Within HISS, a C vacancy with added 3 H near the interface of nitrided SiO2 on the polar faces of 4H-SiC (3.8 Å deep on the 4H-SiC side of interface 1, nitrided SiO2/Si-face 4H-SiC(0001)) (remark: one site in one model; the same calculation in HSE06 missed its lab check) is found to have a (+3/+1) charge transition level above the VBM of 4H-SiC of 0.32 eV, a (+1/0) charge transition level above the VBM of 4H-SiC of 2.41 eV and a (0/-1) charge transition level above the VBM of 4H-SiC of 3.03 eV.